Formula	System	Theory	avg. NN distance r_NN [Å]	Extent of the slab's atomic coordinates along the surface normal [Å]	Minimum interatomic distance [Å]
gupeiite (Fe3Si)	(110)-oriented surface, t_film = 5.9 Å	PBE	2.411	4.003	2.403